First-principles data

Formula, Case, Method, Remark, ⁷¹Ga quadrupolar coupling constant C_Q [MHz]
"InGaZnO4 (amorphous, quench rate = 3 K/ps)", "Ga atom (bonded to 4 O; 3.63 Å from the defect) at an O vacancy (charge 0; the missing O was bonded to 1 In and 2 Ga; nearest metals Ga at 1.7 Å, In at 1.9 Å, Ga at 2.4 Å, In at 3.3 Å and Ga at 3.4 Å)", LAK on r2SCAN geometries, such values missed their lab check; a learned potential made the glass, 18.3